Calculations on substitutional Ni at a site 3.0 Å below the Mo(100) surface with rev-vdW-DF2 (remark: this method missed its lab check on pure metals; reference state: run without spin, though it may be magnetic) yield a segregation energy (from the like site 4.6 Å deep, negative if this site is favored) of 0.02 eV.
Calculations on B on C's site at the intrinsic stacking fault on (111) in C in Fd-3m (charge 0, with its carrier, as in a heavily doped crystal) with r2SCAN (VASP) (remark: not checked against measurements) yield a segregation energy (on the site nearest the fault plane, negative if bound) of -0.201 eV.
Calculations on Sc-terminated ScSi(010) with one Si atom 0.4 Å below the surface replaced by Ru (axes labelled so that c < a < b) with r2SCAN+rVV10 on rescaled rev-vdW-DF2 geometries (remark: the same calculation in rev-vdW-DF2 missed its lab check on pure metals; reference state: run without spin, though it may be magnetic) yield a segregation energy (from the like site 5.4 Å deep, negative if this site is favored) of -0.19 eV.
Calculations on substitutional Mn on the Pt site at the maximum of the generalized stacking fault energy (GSFE) curve for 1/6[11-2] slip on the (111) plane in platinum in #225 with PBEsol on r2SCAN geometries (remark: not checked against measurements) yield a segregation energy (on the site nearest the fault plane, negative if bound) of 0.029 eV and a segregation energy (on the lowest site near the fault, negative if bound) of -0.038 eV.
Calculations on Te substituting for Ge at an extrinsic stacking fault (ESF) on (111) in germanium in #227 (q = 0) with PBEsol on r2SCAN geometries (remark: not checked against measurements; the reference site may not be converged; a lower structure may be missing) yield a segregation energy (on the site near the fault that is lowest in r2SCAN, but not in this method, negative if bound) of -0.170 eV.
Calculations on a single Nb_Si defect 1.5 Å beneath the Si-terminated IrSi(011) surface (unit cell with b < a < c) with BEEF-vdW on rescaled rev-vdW-DF2 geometries (remark: the same calculation in rev-vdW-DF2 missed its lab check on pure metals; a whole plane shifted sideways, so it may depend on the slab's size; reference state: a whole plane shifted sideways, so it may depend on the slab's size) yield a segregation energy (from the like site 4.5 Å deep, negative if this site is favored) of 0.02 eV.
With HSE06 on r2SCAN geometries (VASP), we obtain for substitutional O on the C site at the (4,4) quadruple Shockley stacking fault on the (0001) plane in silicon carbide in #186 (4H, Zhdanov sequence towards the Si face, q = 0) (remark: not checked against measurements; a lower structure may be missing) a segregation energy (on the site nearest the fault plane, negative if bound, from the bulk's cubic site) of 0.155 eV and a segregation energy (on the lowest site near the fault, negative if bound, from the bulk's cubic site) of -0.167 eV.
With r2SCAN+rVV10 on rescaled rev-vdW-DF2 geometries, we obtain for Rh in place of one Si atom 3.1 Å below the Ni-terminated δ-Ni2Si(100) surface (axes b < a < c) (remark: the same calculation in rev-vdW-DF2 missed its lab check on pure metals; a whole plane shifted sideways, so it may depend on the slab's size) a segregation energy (from the like site 3.5 Å deep, negative if this site is favored) of -0.07 eV.
With HSE06 on r2SCAN geometries, we obtain for chlorine replacing sulfur at the intrinsic stacking fault on the (111) plane in zinc sulphide in #216 (q = +1) (remark: not checked against measurements) a segregation energy (on the site nearest the fault plane, negative if bound, from the side of the polar fault on which the guest's energy is lower) of 0.005 eV and a segregation energy (on the lowest site near the fault, negative if bound, from the side of the polar fault on which the guest's energy is lower) of -0.011 eV.
With rev-vdW-DF2, we obtain for the RhAl(110) slab with one Ir atom substituted at the Rh site 0.2 Å below its Al/Rh-terminated surface (remark: this method missed its lab check on pure metals; reference state: run without spin, though it may be magnetic) a segregation energy (from the like site 4.3 Å deep, negative if this site is favored) of 0.00 eV.
Calculations on Co replacing Zr at the metal-centered coherent twin boundary (cations on the twin plane), (111), in zirconium nitride in #225 with RPBE on r2SCAN geometries (remark: not checked against measurements; the reference site may not be converged) yield a segregation energy (on the site nearest the fault plane, negative if bound) of 0.142 eV and a segregation energy (on the lowest site near the fault, negative if bound) of 0.032 eV.
Calculations on TiN(100) with Nb in place of one Ti atom 0.2 Å below the surface with RPBE on rescaled rev-vdW-DF2 geometries (remark: the same calculation in rev-vdW-DF2 missed its lab check on pure metals; reference state: run without spin, though it may be magnetic) yield a segregation energy (from the like site 4.2 Å deep, negative if this site is favored) of -0.21 eV.
Calculations on Si-terminated ZrSi<sub>2</sub>(021) with one Zr atom 1.1 Å below the surface replaced by As (axes labelled so that c < a < b, relaxed As sits off its lattice site) with rev-vdW-DF2 (remark: this method missed its lab check on pure metals; metastable, as a structure with a displaced host atom lies lower; reference state: metastable, as a structure with a displaced host atom lies lower) yield a segregation energy (from the like site 4.6 Å deep, negative if this site is favored) of -0.93 eV.
With RPBE on rescaled rev-vdW-DF2 geometries, we obtain for a single Pt_Al defect 2.9 Å beneath the Al-terminated NiAl(100) surface (remark: the same calculation in rev-vdW-DF2 missed its lab check on pure metals) a segregation energy (from the like site 5.7 Å deep, negative if this site is favored) of -0.60 eV.
Calculations on the CoSi(100) slab with one Rh atom substituted at the Co site 0.1 Å below its Co/Si-terminated surface with rev-vdW-DF2 (remark: this method missed its lab check on pure metals) yield a segregation energy (from the like site 4.3 Å deep, negative if this site is favored) of -0.69 eV.
Calculations on Al solute atom at an Hf lattice site near the I2 SF on (0001) of hafnium in #194 with r2SCAN (remark: not checked against measurements) yield a segregation energy (on the site nearest the fault plane, negative if bound) of -0.222 eV.